Simulation summary

[r²SCAN] AlIr4Y2Ge3 in P-4m2: ρλ figure of merit along the worst transport axis = 21.5 ×10⁻¹⁶ Ω m²
[r2SCAN+rVV10] NiTaRb2Se4 in Fddd: zz component of the Se electric-field-gradient tensor in its principal axis system = 9.24 ×10²¹ V/m², EFG asymmetry parameter η at the Se site = 0.18